First-principles data

| formula | symmetry | system | theory | calculated smallest direct gap [eV] |
|---|---|---|---|---|
| CdTe | - | (110) film, about 9 Å thick, with S for the outermost Te | DFT-LDA | 1.075 |
| ZnSnSe2 | R3m, #160 | - | HSE03 | 0.745 |